We ran MACE-MPA-0+D3(BJ) (machine-learned potential) on InScZnO4 (space group R3m) (remark: without LO-TO splitting) and found that its highest Γ-point phonon frequency is 585 cm⁻¹.
We ran DFT (PBEsol) on LaGa2 (space group P6/mmm) (+2% uniaxial strain along [1-100]) (remark: without LO-TO splitting) and found that its highest Γ-point phonon frequency is 242 cm⁻¹.